We ran hybrid DFT (HSE06) on Ru substituting for Hf (RuHf) in OII-hafnia (site fraction 1/8) and found that its lattice parameter a is 5.644 Å, its b lattice parameter is 3.309 Å, its lattice constant c is 6.400 Å, its average distance from the impurity site to the 9 nearest atoms is 2.326 Å and its relative change in volume per atom is 0.571 %.

We ran HSE06+D3 on ZrSnS₄ (space group Cm) and found that its lattice parameter a is 25.15 Å, its b lattice parameter is 3.643 Å, its lattice constant c is 6.394 Å, its mass per unit volume is 3.961 g/cm3, its average nearest-neighbor distance is 2.544 Å and its conventional-cell β is 104.6 degrees.

When Pd substituting for Mo (PdMo) in γ-molybdenum monocarbide (space group P-6m2) (site fraction 1/18) is calculated with DFT (r2SCAN), the lattice parameter a is 2.916 Å, the lattice constant c is 2.815 Å, the average distance from the impurity site to the 6 nearest atoms is 2.285 Å and the relative change in volume per atom is 0.253 %.

We ran DFT (r2SCAN) on CoPd3 (space group P4/mmm) and found that its lattice parameter a is 2.710 Å, its lattice constant c is 7.663 Å, its mass per unit volume is 11.16 g/cm3, its average nearest-neighbor distance is 2.637 Å and its shortest interatomic contact is 2.612 Å.

We ran DFT (r2SCAN) on Au substituting for Cd (AuCd) (site 2 of 3) in Cd₅HgO₆ (space group C2/m) (site fraction 1/15) and found that its lattice parameter a is 5.922 Å, its b lattice parameter is 9.972 Å, its lattice constant c is 5.911 Å, its average distance from the impurity site to the 6 nearest atoms is 2.289 Å and its relative change in volume per atom is 1.710 %.

When Ca substituting for Ba (CaBa) in orthorhombic BTO (site fraction 1/8) is calculated with DFT (r2SCAN), the lattice parameter a is 3.949 Å, the b lattice parameter is 5.681 Å, the lattice constant c is 5.723 Å, the average distance from the impurity site to the 12 nearest atoms is 2.803 Å and the relative change in volume per atom is -1.416 %.

We ran r2SCAN+D3(BJ) on Bi₃SbS₃Te₃ (space group Cm) and found that its lattice parameter a is 7.223 Å, its b lattice parameter is 4.170 Å and its lattice constant c is 19.85 Å.

When Y8PtGe3Te4 (space group R-3m) is calculated with DFT (r2SCAN), the lattice parameter a is 8.453 Å and the lattice constant c is 21.37 Å.

We ran hybrid DFT (HSE06) on Rb₈Ag₄As₄SeS₁₅ (space group P1) and found that its lattice parameter a is 7.842 Å, its b lattice parameter is 11.29 Å and its lattice constant c is 11.60 Å.

We ran DFT (r2SCAN) on In substituting for Pb (6-fold site) in Pb3O4 (space group P42/mbc) (1 in 12) and found that its lattice parameter a is 8.835 Å, its lattice constant c is 6.620 Å, its average distance from the impurity site to the 6 nearest atoms is 2.186 Å and its relative change in volume per atom is -1.694 %.

When Sc3Ru2Pt (space group P-3m1) is calculated with DFT (r2SCAN), the lattice parameter a is 4.548 Å and the lattice constant c is 11.11 Å.

We ran DFT (r2SCAN) on B substituting for C (B_{C}) (site 4 of 6) in Ta₄NbV₃C₈ (space group Pmm2) (site fraction 1/16) and found that its lattice parameter a is 3.101 Å, its b lattice parameter is 8.740 Å, its lattice constant c is 6.181 Å, its average distance from the impurity site to the 6 nearest atoms is 2.193 Å and its relative change in volume per atom is 0.565 %.

When Ag substituting for Cr (AgCr) in L12 CrPt₃ (space group Pm-3m) (site fraction 1/8) is calculated with DFT (r2SCAN), the lattice parameter a is 3.904 Å, the average distance from the impurity site to the 12 nearest atoms is 2.809 Å and the relative change in volume per atom is 0.746 %.

We ran DFT (r2SCAN) on ScAg₃Zn₈ (space group P3m1) (remark: doubtful: the k-mesh, or the interpolation on it, may be too coarse) and found that its lattice parameter a is 5.044 Å and its lattice constant c is 8.398 Å.

We ran DFT (r2SCAN) on KScSe2 (space group R-3m) and found that its lattice parameter a is 3.995 Å and its lattice constant c is 22.66 Å.

We ran DFT-PBEsol on YbCdGe (space group P31m) and found that its lattice parameter a is 7.168 Å and its lattice constant c is 4.345 Å.